PBEsol+D3(BJ) gives a (11-20) slab of ZnMgSSe (P3m1) (8.1 Å thick film) (remark: doubtful: it includes the strain energy of another functional's geometry) a surface formation energy of 0.74 J/m2.